Calculated properties

Q: What does dielectric-dependent r²SCAN hybrid on r²SCAN geometries give for Rh_Si at the 60° perfect dislocation in cubic Si (#227) (Burgers vector 1/2⟨110⟩, line along ⟨110⟩, glide plane (111), core structure: glide set, with a 5/7 ring and its core atoms paired along the line, one defect per 15.4 Å of line) (remark: the same calculation in r2SCAN missed its lab check)?
A: The defect–dislocation interaction energy at EF = Eg/2 above the VBM, attraction counted as positive, charge -1 at the core and +1 in bulk is 1.25 eV.

Q: What does r²SCAN+rVV10 give for the etch step (*Ge)SiCl3 + HF(g) → *GeH + SiCl3F(g) (HF breaking the last Si-Ge back bond) on H-Ge(111) surface with each top Ge atom singly terminated (1.25 nm² cell) (remark: this method missed its lab check on barriers)?
A: The reaction barrier measured from the adsorbed initial state is 1.76 eV, the saddle-point energy relative to the separated-reactant asymptote is 1.53 eV and the ΔE‡_rev (adsorbed products → TS) is 2.64 eV.

Task: estimate the harmonic transition-state theory on rev-vdW-DF2 result for Ti(CH3)Cl3* + H* → Ti(CH3)Cl2* + HCl* on Al-terminated Al3Ti(110) (remark: this method missed its lab check on barriers; DFT didn't follow the whole path).
Answer: log10 of the forward reaction rate per site in s⁻¹ at unit coverages and 200 °C -6.1, log10 of the forward reaction rate per site in s⁻¹ at unit coverages and 300 °C -2.5, log10 of the forward reaction rate per site in s⁻¹ at unit coverages and 400 °C 0.0 and log10 of the reverse rate constant in s⁻¹ at 300 °C, per site at unit coverages 10.1

Q: What does rev-vdW-DF2 give for the reaction Hf(N(CH3)2)3(Cp)* → Hf(N(CH3)2)3* + (Cp)* on Si-terminated HfSi(210) (axes b < c < a) (remark: this method missed its lab check; DFT didn't follow the whole path)?
A: The activation barrier relative to the adsorbed reactant is 0.48 eV and the transition-state energy referenced to the vapor-phase reactant is -1.14 eV.

Q: What does optB86b-vdW on r²SCAN geometries give for Cd diffusing by the vacancy mechanism in hexagonal Zr (#194) (on Zr's site, paired with a vacancy of Zr) (remark: not checked against measurements)?
A: The migration barrier within the (001) plane is 0.75 eV, the upper bound on the migration barrier for three-dimensional diffusion is 0.81 eV, the highest transition-state energy among the impurity hops, referenced to the ground-state impurity–vacancy complex is 0.75 eV and the solute–vacancy binding enthalpy at 0 K (positive when the pair is bound) is 0.06 eV.

Task: estimate the DD-PBE0 on HSE06 geometries result for Si on Al's site next to Si on Al's site in θ-Al2O3 (C2/m) (charge -1, spin 1/2, on the Al site with 4 O at a mean 1.77 Å and the Al site with 6 O at a mean 1.93 Å, about Cs symmetry, nucleus: O with 1 Si at 1.70 Å and 2 Al at 1.82 to 1.88 Å, 1.7 Å from the atom with the most spin, mean of 2 alike) (remark: this charge is never the stable one).
Answer: a_iso(¹⁷O) -98.3 MHz, uniaxial hyperfine constant b of the oxygen-17 nucleus (A∥ = a + 2b) -11.9 MHz, ¹⁷O quadrupole coupling constant 3.53 MHz and local spin population from Voronoi analysis 0.083 electrons

Q: What does B3LYP-D4/C-PCM give for the reaction of the OH⁻ anion with In(OH)2(H2O)–PH2 (model compound for InP) that cleaves the In–P linkage in water (6 further explicit waters, etchant at 1 mol/L, hydrolysis) (remark: this method missed its lab check; the metal has fewer neighbors than in many solids, so may react far more easily than its film; the metal may hold too few waters; ωB97M-V's barriers on metals are below measured ones)?
A: The Gibbs free energy increase at 25 °C between the two points that define the ωB97M-V barrier is 122.7 kJ/mol.

Q: What does r²SCAN+rVV10 give for AlMe2(OiPr) adsorbed on bare TiN(111), ending in Ti (coverage 1.08 per nm², intact) (remark: the program warned about an electronic state; the slab's magnetism is unchecked; the slab's magnetism is probably much exaggerated; at best metastable, as a reacted form is lower in r2SCAN+rVV10)?
A: The distortion energy of the surface on adsorption is 0.15 eV, the deformation energy of the adsorbate is 3.07 eV, the interaction energy of the deformed adsorbate and surface is -6.16 eV and the non-local van der Waals contribution to the adsorption energy is -0.61 eV.

Task: estimate the r2SCAN result for an O atom (bonded to 2 Ga and 1 Zn; 3.40 Å from the defect) at interstitial H (charge +1; as a hydroxyl; nearest metals Zn at 2.4 Å, In at 2.5 Å, Zn at 2.6 Å, Ga at 2.8 Å and Zn at 3.5 Å) in amorphous oxide with a metal composition of In:Ga:Zn = 1:3:2 (remark: such values missed their lab check; a learned potential made the glass).
Answer: nuclear quadrupole coupling constant C_Q of ¹⁷O 5.23 MHz and quadrupolar asymmetry parameter ηQ 0.35

Task: estimate the r2SCAN result for Cr diffusing by the vacancy mechanism in hexagonal TiB2 (#191) (on Ti's site, paired with a vacancy of Ti) (remark: not checked against measurements; may not be converged with the cell's size).
Answer: solute–vacancy binding enthalpy at 0 K (positive when the pair is bound) 0.36 eV

Task: estimate the optB86b-vdW result for a 5-layer stack of H-MoTe2 in AbA BcB AbA BcB CaC stacking (sites lettered from the bottom, anions in capitals) (remark: not checked against measurements).
Answer: atom-averaged electrostatic potential of layer 2 minus that of layer 1 (counting from the bottom) -42.6 mV, atom-averaged electrostatic potential of layer 3 minus that of layer 2 (counting from the bottom) 49.8 mV, atom-averaged electrostatic potential of layer 4 minus that of layer 3 (counting from the bottom) -54.2 mV and atom-averaged electrostatic potential of layer 5 minus that of layer 4 (counting from the bottom) -63.7 mV

Task: estimate the r²SCAN+rVV10 result for the etch step (*O)SnF3 + H2O(g) → *OH + SnF3(OH)(g) (H2O breaking the last Sn-O back bond; once the site has reacted with 2 HF; Sn in place of the reacting Si atom; the site also has a dative bond to *OH) on α-cristobalite SiO2(101) with 4.9 single silanols per nm² (1.63 nm² cell) (remark: this method missed its lab check on barriers; a higher saddle may lie on the way; other bonds change too; the saddle may be that of another motion).
Answer: reaction barrier measured from the adsorbed initial state 0.94 eV, saddle-point energy relative to the separated-reactant asymptote -0.11 eV and energy barrier for the reverse reaction, starting from an intermediate 0.49 eV

Task: estimate the rev-vdW-DF2 result for Al(C2H5)2Cl adsorbed on Al-terminated D023-ZrAl3(110) (remark: some starts fell apart, so it may be short-lived).
Answer: ΔZPVE on adsorption -0.01 eV, net Bader charge of the adsorbate -1.16 e, adsorption-induced work function change at a coverage of one adsorbate per 1.47 nm² 0.00 eV and top harmonic vibrational frequency of the adsorbed species 2983 1/cm

Task: estimate the HSE06 result for V_O near the SiO2/Si0.75Ge0.25(001) interface, Si0.75Ge0.25 strained to Si (0.9 Å into the Si0.75Ge0.25 from interface 1, total charge 0, reaction: Si-Si + HCl → Si-Cl + H-Si) (remark: one path at one site in one model; not checked against measurements).
Answer: EFS − EIS -1.14 eV

Task: estimate the DD-PBE0 on HSE06 geometries result for Ca on Y's site next to Hf on Y's site in cubic Y2O3 (Ia-3) (charge -1, spin 1/2, on the Y site with 6 O at a mean 2.28 Å and the Y site with 6 O at a mean 2.28 Å, about C1 symmetry, nucleus: Y with 6 O at 2.24 to 2.39 Å, 3.8 Å from the atom with the most spin).
Answer: local spin population from Voronoi analysis 0.128 electrons

Task: estimate the r²SCAN ΔSCF on HSE06 geometries result for an O atom (bonded to 3 Si at 1.72 to 1.83 Å; 4.4 Å from the defect's centre; 3.5 Å into the amorphous SiO2 from the interface at the C face (000-1) of 4H-SiC) at an O vacancy (charge +2; 4.3 Å into the amorphous SiO2 from the interface at the C face (000-1) of 4H-SiC) in a stack of 4H-SiC substrate with its polar faces covered by nitrided SiO2 (remark: atoms' shifts narrowly missed their lab check; one small model of the interface; atoms move off their sites).
Answer: O 1s core-level shift with respect to the mean binding energy in the interior of a-SiO2 without the defect 3.24 eV